According to LAK on r2SCAN geometries, an O atom (bonded to 1 In, 1 Ga and 1 Zn; 2.68 Å from the defect) at an O vacancy holding two H (charge 0; as two H on metals; the missing O was bonded to 3 In and 1 Zn; nearest metals Zn at 1.9 Å, In at 2.2 Å, In at 2.2 Å, In at 2.3 Å and Ga at 3.1 Å) in a-InGaZnO₄ model prepared by cooling at 3 K/ps (remark: such values missed their lab check; a learned potential made the glass) has a ¹⁷O QCC (C_Q) of 4.66 MHz.